| formula | space group | system | observed | theory | remark | result |
|---|---|---|---|---|---|---|
| TaMoN (001) surface | P4/nmm | - | - | the study of adsorption in HSE06+D4 (starting from r²SCAN's structures) | - | adsorption energy of O by HSE06+D4 -0.175 eV |
| ZnAl$_2$ | P$\bar{3}$m1 | - | - | r2SCAN | - | spin polarisation of the current, negative for the minority spin 0.00 %; lowest plasma frequency of any direction 10.83 eV; highest plasma frequency of any direction 11.57 eV; resistivity times mean free path 6.1 10⁻¹⁶ Ω m²; resistivity times mean free path, along the best axis 5.8 10⁻¹⁶ Ω m²; resistivity times mean free path, along the worst axis 6.3 10⁻¹⁶ Ω m² |
| Y3Pt5Cu2 | P4/mbm | (211) surface | - | r2SCAN | - | surface energy 1.55 J/m2 |
| Zr$_{16}$In$_8$N$_7$F | P$\bar{3}$m1 | treated as non-magnetic | - | r2SCAN | - | formation energy -1.19 eV/atom |
| Rb$_6$PdSn$_2$ | R$\bar{3}$m | - | - | r2SCAN | - | density 3.55 g/cm³; cohesive energy 1.81 eV/atom; states at Fermi level 0.35 per eV per atom |
| PdCu3Au4 | P4/mmm | (102) surface | - | r2SCAN | - | work function 4.85 eV |
| Ge4TeSe3 | Pmn21 | neutral Ge vacancy, Ge-rich | - | r²SCAN+rVV10 | - | formation energy -0.02 eV |
| SrRu2Ga2C | P4/mmm | - | - | r2SCAN | - | density 7.56 g/cm³; energy above competing phases -23 meV/atom; cohesive energy 4.97 eV/atom; states at Fermi level 0.23 per eV per atom |
| CuAu$_6$In$_3$ | R$\bar{3}$ | - | - | r2SCAN | - | shear modulus 24 GPa; Young's modulus 66 GPa |
| Mn3Ni5 | Cmmm | (221) surface | - | r2SCAN | on (221), next to Mn and Ni | energy of CH4's fragments side by side in r2SCAN -0.33 eV |
| Gd$_3$Pt$_4$Zn$_4$ | Immm | - | - | r2SCAN | - | density 11.98 g/cm³; energy above competing phases 1 meV/atom; cohesive energy 4.64 eV/atom; states at Fermi level 0.45 per eV per atom |
| Fe$_4$Rh$_3$ (11$\bar{2}$0) surface | R$\bar{3}$m | - | - | r2SCAN | - | surface energy 2.10 J/m2 |
| NiRh$_3$Cd$_2$ | R$\bar{3}$m | - | - | r2SCAN | −2.51 eV and −2.04 eV on other faces | adsorption energy of CO by r2SCAN -2.206 eV |
| V$_2$Ru$_3$In (001) surface | P4/mmm | - | - | r2SCAN | - | work function 3.97 eV |
| KCuZnTe$_2$ | I$\bar{4}$m2 | - | - | r²SCAN+rVV10 | - | formation energy -0.62 eV/atom |
| wadeite-type K$_2$Si$_4$O$_9$ | - | - | K2Si4O9 (phase not stated): density 2.335 g/cm³ | HSE06 | - | computed least direct gap 6.95 eV; density 3.05 g/cm³; energy above competing phases 24 meV/atom |